Simulation summary

Task: estimate the RPBE//r2SCAN+rVV10 result for the removal of one surface atom as SiF2(g) on F-adsorbed Si(111) (θ = 15.6 F/nm², clean starting surface: 2×2 with adatoms and rest atoms) (1.53 nm² surface cell) (remark: not checked against measurements; a rebuilt layer, which a real surface needn't reach; an upper bound).
Answer: lowest removal energy found among the sites, with any ligands supplied by the surface 1.15 eV